Simulation summary

We ran r2SCAN, harmonic on W2AlB2 (P4/mbm) and found that its min ω_opt(Γ) (r2SCAN, < 0 if imaginary) is 157 cm^-1, its frequency of the top phonon branch at Γ at the r2SCAN level, ignoring LO-TO splitting is 704 cm^-1, its minimum r2SCAN phonon frequency at cell-doubling zone-boundary points (negative if imaginary) is 96 cm^-1, its frequency of the leading phonon instability in r²SCAN (negative, 0 if no mode is unstable) is 0 cm^-1, its maximum phonon energy ħω_max (r²SCAN) is 704 cm^-1 and its ⟨ω_ph⟩ (r2SCAN) is 360 cm^-1.
When MnNi6Zn (P4/mmm) is calculated with DFT-r2SCAN, the enthalpy of formation is -0.15 eV/atom.
We ran r2SCAN, averaged at 300 K, over all directions on Ga7Te10 (R32) and found that its average effective mass of holes is 3.45 m0.
When LaTeI (Pnma) is calculated with DFT-r2SCAN, the magnetization M is 0.00 Bohr magnetons per atom.